Simulation summary

Calculations on Cd2Zn2SeTe3 (space group Pmm2) with TPSSh yield a calculated Eg of 1.46 eV.
Calculations on TaNb3Ni2 (space group Amm2) (-2.4% biaxial strain in the (100) plane, other dimensions held) with r2SCAN yield an average nearest-neighbor distance of 2.569 Å, a minimum first-shell distance around Ni of 2.561 Å and a first-shell Ni bond distance (max.) of 2.774 Å.
Calculations on W2N (space group P63/mmc, #194) ((0001) plane strained biaxially by -0.8%) with OFR2 yield a mean atomic volume of 11.9 Å^3/atom.
Calculations on NiCu2Sn4 (space group C2/m, #12) with OFR2 yield a calculated Eg of 0.00 eV.